Calculated properties

compound  space group  case  functional  remark  result
Ta2CSeTe  P3m1  nanosheet, thickness 1 layer  MS-B86bl  doubtful: it includes the strain energy of another functional's geometry  formation energy -0.64 eV per atom
Fe5Ge(11-20) surface  P-3m1  6.0 Å thick layer  PBEsol  -  density of states within about 0.2 eV of the Fermi level 0.936 states/eV per atom; spin polarisation near the Fermi level -25.06 %; largest spin moment on one atom 2.531 μB
Pb3S2Te  C2/c  substitutional In on the Pb site (site 1 of 2), 1 out of 18  LDA  doubtful: it includes the strain energy of another functional's geometry  substitution energy 0.61 eV
PtNi3Si5  P3m1  neutral Ni vacancy (next to 1 Pt and 7 Si), 36-atom supercell  r2SCAN+rVV10  -  density of states within about 0.4 eV of the Fermi level 0.291 states/eV per atom
CaRh2P2  I4/mmm  -  PBEsol+DMFT  -  largest lasting moment of a d shell in the paramagnet 0.074 μB; largest instantaneous moment of a d shell 1.165 μB
InGaSSe  R3m  Ge substituting for Ga (next to 1 In and 3 Se), 1 in 8  rVV10  doubtful: the moment doesn't fit the electron count, so bands are partly filled on this k-mesh  net spin moment of the cell 0.557 μB; largest spin moment on one atom 0.069 μB
SrLa2Cu6  -  film, in (10-10) orientation,, approximately 13 Å in thickness, {11-20}-oriented in the parent hexagonal frame, silver in place of the outermost copper  vdW-DF2  -  density of states within about 0.2 eV of the Fermi level 0.746 states/eV per atom
Nb2IrAl3  P63/mmc  -  PBEsol  -  volume 15.3 Å³ per atom
Nb2Co3Sn  P63/mmc  -  HSE06  -  theoretical band gap 0.00 eV
K2NaSbO4  I-4  neutral Sb vacancy, 32-atom supercell, elemental reference states  MACE-MPA-0+D3(BJ) (machine-learned potential)  -  formation energy 11.63 eV
Ca3Zn2Ga  P-3m1  -  WC  doubtful: it includes the strain energy of another functional's geometry  formation energy -0.30 eV per atom
ZrSnS3Se  Pmn21  sheet, 5 layers  HISS+SOC  -  theoretical band gap 0.81 eV